Calculations on the (001) surface of SrNbO3 [Pnma] (5.7 Å film) with HSE06 (remark: doubtful) yield a DOS near EF (about ±0.2 eV) of 0.331 states/eV per atom.

Calculations on a (100) film of PdTa8 (≈10 Å thick, Ta → V substitution at the outermost Ta sites) with PBEsol yield a DOS near EF (about ±0.2 eV) of 1.295 states/eV per atom, a near-EF spin polarization of 36.89 % and a largest local magnetic moment (spin contribution) of 1.876 μ_B.

Calculations on an Au2Ca2Ba(100) slab [I4/mmm] (9.6 Å slab) with r2SCAN (remark: doubtful) yield a DOS near EF (about ±0.2 eV) of 0.674 states/eV per atom.

Calculations on the (100) surface of LiO3 [Imm2] (6.8 Å film) with r2SCAN yield a DOS near EF (about ±0.2 eV) of 0.409 states/eV per atom.

With r2SCAN, we obtain for an AgRh2Sr6(11-20) slab [P-31m] (11.0 Å slab) a DOS near EF (about ±0.2 eV) of 0.694 states/eV per atom.

With HISS, we obtain for Ni3La2Ge [P-6m2] a DOS near EF (about ±0.2 eV) of 0.389 states/eV per atom.

With HSE12s, we obtain for an elemental gallium-III(101) slab (9.5 Å slab) (remark: doubtful) a DOS near EF (about ±0.2 eV) of 0.273 states/eV per atom.

With r2SCAN, we obtain for the (001) surface of VB3 [C2/m] (11.0 Å film) a DOS near EF (about ±0.2 eV) of 0.453 states/eV per atom.

With HSE03, we obtain for Al3MnY3Si2 [P-62m] (remark: not the ground state) a DOS near EF (about ±0.2 eV) of 0.350 states/eV per atom, a near-EF spin polarization of 5.58 % and a largest local magnetic moment (spin contribution) of 3.607 μ_B.

With HSE06, we obtain for a MnCuSrTe3(010) slab [P21/m] (8.3 Å slab) a DOS near EF (about ±0.2 eV) of 0.224 states/eV per atom, a near-EF spin polarization of 97.73 % and a largest local magnetic moment (spin contribution) of 4.426 μ_B.

With optPBE-vdW, we obtain for a Ga2Ba3(110) slab [C2/c] (12.3 Å slab) a DOS near EF (about ±0.2 eV) of 0.906 states/eV per atom.

Calculations on the (001) surface of Au6Ag5In [Immm] (12.2 Å film) with PBEsol (remark: doubtful) yield a DOS near EF (about ±0.2 eV) of 0.337 states/eV per atom.

Calculations on a Cu5Co2(100) slab [Immm] (6.1 Å slab) with LDA (remark: doubtful) yield a DOS near EF (about ±0.2 eV) of 1.118 states/eV per atom and a near-EF spin polarization of -75.86 %.

With HISS, we obtain for a SnGaCu2La(100) slab [P4/nmm] (8.7 Å slab) a DOS near EF (about ±0.2 eV) of 0.507 states/eV per atom.

Calculations on Nb2Ti2CN3 [P4/mmm] with HISS yield a DOS near EF (about ±0.2 eV) of 0.332 states/eV per atom.

With PBEsol, we obtain for an Al5Ni2La(010) slab [Immm] (7.0 Å slab) a DOS near EF (about ±0.2 eV) of 0.547 states/eV per atom.

Calculations on the (010) surface of Y6C2NTe3 [C2/m] (16.9 Å film) with LDA yield a DOS near EF (about ±0.2 eV) of 0.340 states/eV per atom.

Calculations on a Cu2AgPd3(10-10) slab [P-3m1] (4.7 Å slab) with LDA yield a DOS near EF (about ±0.2 eV) of 0.731 states/eV per atom.

Calculations on a (11-20) film of BiGa4In (≈7 Å thick, Ga → Ge substitution at the outermost Ga sites) with HSE06 yield a DOS near EF (about ±0.2 eV) of 0.450 states/eV per atom.

With r²SCAN+SOC, we obtain for an IrMgP(100) slab [Pnma] (9.5 Å slab) a DOS near EF (about ±0.2 eV) of 0.317 states/eV per atom.

With LDA, we obtain for Mg3Ba [Fm-3m] a DOS near EF (about ±0.2 eV) of 0.816 states/eV per atom.

With rMS-RPBEl, we obtain for a CuUSb2(100) slab [P4/nmm] (4.3 Å slab) a DOS near EF (about ±0.2 eV) of 1.020 states/eV per atom, a near-EF spin polarization of 36.08 % and a largest local magnetic moment (spin contribution) of 2.245 μ_B.

Calculations on an AlWO4(010) slab [P21/c] (9.0 Å slab) with TM yield a DOS near EF (about ±0.2 eV) of 0.418 states/eV per atom.

With r2SCAN, we obtain for an In2TaTi(110) slab [P4/mmm] (6.2 Å slab) a DOS near EF (about ±0.2 eV) of 0.917 states/eV per atom.

Calculations on the (010) surface of Ti3Ru3Ni2Al2 [Amm2] (6.2 Å film) with r2SCAN yield a DOS near EF (about ±0.2 eV) of 0.720 states/eV per atom.

Calculations on a dinickel boride(001) slab [Pnma] (9.3 Å slab) with r2SCAN yield a DOS near EF (about ±0.2 eV) of 0.546 states/eV per atom.

With HSE06, we obtain for an Ag3Sc2Mg2(10-11) slab [R-3m] (8.1 Å slab) a DOS near EF (about ±0.2 eV) of 0.504 states/eV per atom.

Calculations on a Ni7Fe2(0001) slab [P-31m] (6.0 Å slab) with optB88-vdW yield a DOS near EF (about ±0.2 eV) of 1.232 states/eV per atom, a near-EF spin polarization of -72.65 % and a largest local magnetic moment (spin contribution) of 2.634 μ_B.

Calculations on an AuPdCa2(110) slab [Fm-3m] (12.5 Å slab) with r²SCAN+SOC (remark: doubtful) yield a DOS near EF (about ±0.2 eV) of 0.530 states/eV per atom.

Calculations on a Pd3VTi4(110) slab [P4/mmm] (4.1 Å slab) with PBEsol yield a DOS near EF (about ±0.2 eV) of 1.354 states/eV per atom, a near-EF spin polarization of 4.88 % and a largest local magnetic moment (spin contribution) of 0.686 μ_B.

Calculations on PtTmP [P-6m2] with OFR2 yield a DOS near EF (about ±0.2 eV) of 2.826 states/eV per atom, an average vF of 0.961 10⁵ m/s, a near-EF spin polarization of -86.01 % and a largest local magnetic moment (spin contribution) of 1.454 μ_B.

With rMS-RPBEl, we obtain for an AlWTaTi(110) slab [F-43m] (9.0 Å slab) a DOS near EF (about ±0.2 eV) of 0.610 states/eV per atom.